First-principles data

Compound & Case & Functional & Remark & Initial-state oxygen 1s core-electron binding energy minus its mean value in the film without defects [eV] & O 1s binding energy shift without final-state effects, relative to the same atom in the absence of the defect [eV] \\
\hline
low-density a-InGaZnO$_4$ (ρ = 4.75 g/cm³) & O atom (bonded to 1 Ga and 2 Zn; 3.78 Å from the defect) at interstitial H (charge +1; as a hydroxyl; nearest metals Zn at 2.4 Å, Zn at 2.4 Å, Ga at 2.7 Å, In at 2.9 Å and Zn at 3.4 Å) & r²SCAN & not checked against measurements; a learned potential made the glass; without the cell's charged background, about 0.2 eV higher per unit of positive charge; with the core hole its sign may differ & 0.00 & -0.04 \\